Simulation summary

Task: estimate the MACE-MPA-0 (machine-learned potential) result for a neutral N vacancy (site 2 of 8) in SnGe3Si2N8 (space group Pm) (28-atom cell, from the pure elements).
Answer: ΔEf 1.39 eV

Task: estimate the PBE result for the (010) surface of HfVO4 (space group Pc) (4.9 Å film).
Answer: magnetic moment 0.17 μB/atom

Task: estimate the r2SCAN result for the (10-10) AlNb2C MAX phase surface (13.5 Å film) (remark: doubtful: it includes the strain energy of another functional's geometry).
Answer: surface energy σ 2.98 J m-2

Task: estimate the r2SCAN result for Mn2FeCo2Ni7 (space group Pm).
Answer: D(E) averaged from about 0.4 eV below to about 0.4 eV above EF 0.590 states/eV per atom, spin polarization near EF -44.76 %, maximum atom-resolved spin moment 3.519 μB and formation energy referenced to the P2/m phases of Mn3Co2Ni7 and Fe3Co2Ni7 2.227 meV/atom